TaNbAs4 in Cm, -3% uniaxial strain along [001]
functional: r²SCAN
frequency of the lowest Γ-point optical mode (negative values denote imaginary frequencies): 131.0 cm^-1

CuHg$_{2}$InTe$_{4}$ in #8, +1.2% isotropic strain within the (010) plane
functional: GGA-PBEsol
remark: without LO-TO splitting
highest optical phonon frequency at Γ: 167 cm^-1

PtS$_{4}$Se$_{2}$Sn$_{2}$ in #12, -0.5% isotropic strain within the (100) plane
functional: rev-vdW-DF2
cell volume per atom: 23 Å³ per atom

GeO$_{3}$Zn ilmenite
functional: SevenNet-0 (machine-learned potential)
maximum zone-centre phonon frequency ω$_{max}$ of the modelled cell: 652.7 cm^-1

ClFH$_{4}$Mg$_{2}$Rb$_{2}$ in #139
functional: DFT-LDA
cell volume per atom: 15 Å³ per atom

S$_{2}$SnSr in #8
functional: r²SCAN
cell volume per atom: 27 Å³ per atom

HfNV$_{2}$ in #129, in the unit cell of HfTa$_{2}$N
functional: optB88-vdW
magnetization M: 0.2 μB per atom

Ca$_{2}$F$_{2}$Se in #139
functional: PET-MAD-S 1.6+D3(BJ) (machine-learned potential)
B$_{0}$: 63 GPa

Ta2Au in Fmmm, on the lattice of Ta2Pd
functional: HSE
density of electronic states g(E) within roughly 0.2 eV on either side of the Fermi level: 0.530 states/eV per atom
average Fermi velocity: 5.976 10⁵ m/s

YLu2F3Br6 in C2/m, +0.5% uniaxial strain along [001]
functional: r2SCAN+D3(BJ)
lattice parameter along the a axis: 5.843 angstrom
b: 12.92 angstrom
cell parameter along the c axis: 9.147 angstrom
calculated density: 4.865 g/cc
⟨d$_{NN}$⟩: 2.437 angstrom
shortest bond length from F to its first coordination sphere: 2.117 angstrom

PbBiO2I in I4mm
functional: AM05
cell volume per atom: 22 Å³ per atom

Au$_{2}$PRbS$_{4}$ in #23
functional: HSE
calculated minimum vertical band gap: 2.978 eV

H$_{6}$NiSr in #166
functional: MACE-MPA-0 (machine-learned potential)
B$_{0}$: 44 GPa

rhombohedral perovskite KNbO$_{3}$, +1.5% uniaxial deformation along [1-100]
functional: TASK
calculated energy band gap: 2.9 eV

Nb10CoIr in C2/m
functional: rMS-RPBEl
cell volume per atom: 17 Å³ per atom

Al$_{4}$As$_{7}$In$_{4}$N in #160
functional: GGA-PBEsol
heat of formation: -0.2 eV/atom

PNO2F6 in Cmmm
functional: HSE06+D3
frequency of the lowest Γ-point optical mode (negative values denote imaginary frequencies): 35.69 cm^-1

LT-GePtTi
functional: M11
calculated minimum vertical band gap: 7.234 eV

As$_{6}$Ca$_{4}$NbTa in #5
functional: GGA-PBEsol
cell volume per atom: 27 Å³ per atom

Rh$_{2}$RuTi in #123, in the unit cell of TiRuNi$_{2}$
functional: r²SCAN
⟨d$_{NN}$⟩: 2.557 angstrom
mean bond length between the Rh site and its 12 nearest neighbours: 2.591 angstrom

AgInRuH6 in P312
functional: mTASK
calculated minimum vertical band gap: 2.328 eV

InGaS3 in Cmc21
functional: r2SCAN+D3(BJ)
remark: without LO-TO splitting
highest optical phonon frequency at Γ: 394 cm^-1

CoGeIrMn in #216
functional: r²SCAN
heat of formation: -0.4 eV/atom

BaCaSe2 in P63/mmc
functional: HISS
frequency of the lowest Γ-point optical mode (negative values denote imaginary frequencies): 52.69 cm^-1